DFT results

## IrCoSi4 in R-3m, (11-20) surface, 5.8 Å film
PBEsol results
electron work function: 4.9 eV

## GeSiN2O in Cc
HSE06@PBE results
calculated minimum direct band gap: 5.180 eV

## CsYCdSe3 in Cmcm, neutral Se vacancy (V(Se)) (4-fold site), 36-atom cell, from the pure elements
WC results
remark: doubtful: it includes the strain energy of another functional's geometry
energy of formation: 2.5 eV

## MnPd2Li in Fm-3m
PW91 results
remark: doubtful: it includes the strain energy of another functional's geometry
formation energy: -0.3 eV/atom

## Ni, slab model of the (0001) surface, about 8 Å thick
WC results
net magnetization: 0.7 μ_B/atom

## (11-20)-oriented SnGeSTe surface in R3m, 6.2 Å film
PBE results
remark: doubtful: it includes the strain energy of another functional's geometry
γ_surf: 0.3 J/m2

## La2Cl3Br3 in Pm
PBEsol results
unit-cell parameter a: 7.470 angstrom
b: 4.376 angstrom
cell length c: 7.734 angstrom
lattice parameter β (conventional cell): 118.1 degrees

## NiZn, slab model of the (110) surface, about 8 Å thick
PBE results
unit-cell parameter a: 3.280 angstrom
b: 3.842 angstrom
⟨dNN⟩: 2.489 angstrom
thickness t measured between outermost atomic centres: 5.954 angstrom

## Li6Cl4IBr in Cmmm
PBEsol results
remark: doubtful: the cell and its end members may not have kept one structure
enthalpy of mixing ΔH_mix from the I4/mmm end members Li3Cl2Br and Li3Cl2I: 5.480 meV per atom

## Ba2PtLiAs2 in Amm2
PBEsol results
cell volume per atom: 25 Å^3/atom

## (10-10)-oriented MgCd2Se3 surface in P6_3mc, 11.3 Å film
PET-OMat-S+D3(BJ) (machine-learned potential) results
γ_surf: 0.5 J/m2

## ScInAl2O6 in P-3m1, neutral O vacancy (V(O)) (site 1 of 3), 30-atom cell, from the pure elements
SevenNet-0 (machine-learned potential) results
energy of formation: 6.5 eV